Calculated properties

HSE06 ΔSCF on r2SCAN geometries run on monoclinic HfO2, Ba_Hf–Ba_Hf pair, charge 0, on the O site with 3 Hf at 2.04 to 2.14 Å, atom: O with 1 O at 1.46 Å, 2 Hf at 2.04 to 2.64 Å and 2 Ba at 2.59 to 2.65 Å, part of the defect (remark: such values missed their lab check) finished: core-level O 1s binding-energy shift (relative to the mean over O's sites in the perfect crystal) = 2.52 eV
PBEsol ΔSCF on r2SCAN geometries run on monoclinic Ga2O3, Ga_i–Ca_Ga pair, charge 0, on the Ga site with 6 O at 1.94 to 2.07 Å, atom: O with 2 Ga at 1.79 to 1.86 Å and 1 Ca at 2.17 Å, 2.2 Å from the defect (remark: such values missed their lab check) finished: core-level O 1s binding-energy shift (relative to the same site in the perfect crystal) = -0.87 eV, core-level O 1s binding-energy shift (relative to the mean over O's sites in the perfect crystal) = -1.09 eV